MgCrO4 (Cmcm) / HSE06 with spin-orbit coupling / Eg,dir − Eg (HSE06+SOC): 0.09 eV / HSE06 band gap reduction due to spin-orbit coupling: 0.00 eV
CaCu4Al8 (I4/mmm) / r2SCAN meta-GGA / signed spin polarisation of the current (majority +, minority −): 0.00 % / min. plasma freq. over all directions: 4.42 eV / ωp (maximum over directions): 4.54 eV / ρλ figure of merit: 19.4 10⁻¹⁶ Ω m² / minimum ρλ over the transport axes: 19.1 10⁻¹⁶ Ω m² / ρλ along the worst axis: 20.2 10⁻¹⁶ Ω m²